Task: estimate the r2SCAN meta-GGA result for PdV2O6 (C2/c, #15).
Answer: average volume per atom 13.9 Å³ per atom

Task: estimate the r2SCAN meta-GGA result for La3ScO6 (Ia-3, #206).
Answer: average volume per atom 16.6 Å³ per atom